MgCuPBr (space group R3m)
functional: PBE+D3(BJ)
density: 4.131 g/cm³
mean distance to the nearest neighbour: 2.445 Å
lattice constant a: 3.702 Å
lattice constant c: 20.20 Å
mean distance from the Br site to its 3 nearest neighbours: 2.664 Å

Sn2SeTe (space group R-3m, rhombohedral)
functional: GGA-PBEsol
density: 6.448 g/cm³
mean distance to the nearest neighbour: 3.024 Å
lattice constant a: 4.331 Å
lattice constant c: 21.12 Å
mean distance from the Sn site to its 6 nearest neighbours: 3.059 Å